DFT-HSE06 gives Au2 Sb1 Sn1 in R-3m ((11-20) in-plane biaxial strain of -0.75%) a lowest zone-center optical phonon frequency (negative if imaginary) of 78.34 1/cm.

BEEF-vdW gives Al4 Hf1 O10 Ti1 in Amm2 a volume per atom of 10.9 Å³ per atom.

WC gives Fe2 N1 Sc1 W1 in P4/mmm (remark: doubtful: it includes the strain energy of another functional's geometry) a ΔEf of -0.26 eV/atom.

rSCAN predicts that LiGaSe2 in P-4m2 has a CBM effective mass of 0.19 m_e.